Compound	Functional	Smallest bond length between Zr of the adsorbate and Al of the surface [angstrom]	Length of the Zr–N bond in the adsorbed state [angstrom]	Longest C-N bond length in the adsorbate [angstrom]	Length of the Zr–C bond in the adsorbed state [angstrom]
Zr(N(CH3)2) adsorbed on Al-terminated D023-ZrAl3(110)	rev-vdW-DF2	2.80	2.03	1.45	2.73